{"compound": "rock-salt calcium sulphide", "space_group": "Fm-3m, #225", "system": "S self-interstitial", "method": "r2SCAN with HSE06 band edges", "charge-state transition level (1+/0) referenced to the VBM [eV]": 0.47, "charge-state transition level (1+/0) under the CBM [eV]": 2.95}
{"compound": "In2Te2Se", "space_group": "Cc, #9", "system": "H interstitial defect", "method": "DD-RSH-CAM", "charge-state transition level (1+/1−) referenced to the VBM [eV]": 1.61, "charge-state transition level (1+/1−) under the CBM [eV]": 0.33}